With DD-RSH-CAM, we obtain for the point defect C_i in zinc-blende boron phosphide (F-43m) (remark: a lower state may be missing; unreliable, as a larger cell changes the relaxation energy greatly; this method missed its lab check on levels) a d_FC (hole capture, initial charge state 0) of 0.20 eV.